Computed values

r2SCAN predicts that amorphous indium gallium zinc oxide (In:Ga:Zn = 1:2:1 in atomic ratio) with interstitial oxygen (charge -1, with O bonded to Ga at 1.88 Å, In at 2.13 Å, Ga at 2.22 Å, In at 2.25 Å) (remark: a learned potential made the glass) has a Bader charge on that O atom of -1.20 e.
r2SCAN gives amorphous indium gallium zinc oxide (In:Ga:Zn = 10:1:1 in atomic ratio) with interstitial oxygen (q = -1, O bound to Ga (1.88 Å), In (2.09 Å) and In (2.10 Å)) (remark: a learned potential made the glass) a Bader charge on that O atom of -1.29 e.
r2SCAN gives O interstitial in amorphous Ga-Zn-O (Ga:Zn = 2:1) (charge -1, with O bonded to Ga at 1.83 Å, Zn at 2.00 Å) (remark: a learned potential made the glass) a Bader charge on that O atom of -0.92 e.
r2SCAN gives amorphous indium gallium zinc oxide (In:Ga:Zn = 2:1:1 in atomic ratio) with interstitial oxygen (-1 charge state, O coordinated to three In atoms at 2.25, 2.26 and 2.36 Å) (remark: a learned potential made the glass; a lower form of another sort isn't counted) a Bader charge on that O atom of -0.94 e.
r2SCAN predicts that amorphous indium gallium zinc oxide (In:Ga:Zn = 2:1:2 in atomic ratio) with interstitial oxygen (charge -1, with O bonded to Ga at 1.89 Å, Zn at 1.98 Å, Ga at 2.02 Å) (remark: a learned potential made the glass) has a Bader charge on that O atom of -1.17 e.
r2SCAN gives interstitial O in amorphous In-Zn oxide (In:Zn = 5:1) (charge -1, with O bonded to In at 2.18 Å, In at 2.19 Å, Zn at 2.40 Å, In at 2.43 Å, In at 2.56 Å) (remark: a learned potential made the glass) a Bader charge on that O atom of -1.04 e.
r2SCAN gives O interstitial in amorphous Ga$_{2}$O$_{3}$ (-1 charge state, O coordinated to three Ga atoms at 1.80, 1.86 and 2.11 Å) (remark: a learned potential made the glass; a lower form of another sort isn't counted) a Bader charge on that O atom of -1.31 e.
r2SCAN predicts that amorphous indium gallium zinc oxide (In:Ga:Zn = 3:2:1 in atomic ratio) with interstitial oxygen (q = -1, O bound to Ga (1.91 Å), In (2.08 Å) and In (2.11 Å)) (remark: a learned potential made the glass) has a Bader charge on that O atom of -1.09 e.
r2SCAN predicts that O interstitial in amorphous In-Ga-O (In:Ga = 1:1) (q = -1, d(O–Ga) = 1.97, 2.08 Å, d(O–In) = 2.29 Å) (remark: a learned potential made the glass) has a Bader charge on that O atom of -0.97 e.
r2SCAN predicts that O interstitial in amorphous In$_{2}$O$_{3}$ (-1 charge state, O coordinated to three In atoms at 2.25, 2.25 and 2.33 Å) (remark: a learned potential made the glass) has a Bader charge on that O atom of -0.93 e.
r2SCAN gives O interstitial in amorphous In-Ga-O (In:Ga = 1:2) (q = -1, d(O–Ga) = 1.80, 1.84 Å, d(O–In) = 2.27 Å) (remark: a learned potential made the glass) a Bader charge on that O atom of -1.27 e.
r2SCAN predicts that amorphous indium gallium zinc oxide (In:Ga:Zn = 2:1:3 in atomic ratio) with interstitial oxygen (charge -1, with O bonded to Zn at 1.96 Å, Ga at 2.01 Å, Zn at 2.07 Å, Zn at 2.37 Å) (remark: a learned potential made the glass; a lower form of another sort isn't counted) has a Bader charge on that O atom of -1.06 e.
r2SCAN predicts that amorphous indium gallium zinc oxide (In:Ga:Zn = 1:3:2 in atomic ratio) with interstitial oxygen (q = -1, O bound to Ga (2.05 Å), In (2.42 Å) and In (2.44 Å)) (remark: a learned potential made the glass) has a Bader charge on that O atom of -0.89 e.
r2SCAN predicts that O interstitial in amorphous In-Ga-O (In:Ga = 1:5) (charge -1, with O bonded to Ga at 1.86 Å, Ga at 1.93 Å) (remark: a learned potential made the glass) has a Bader charge on that O atom of -0.92 e.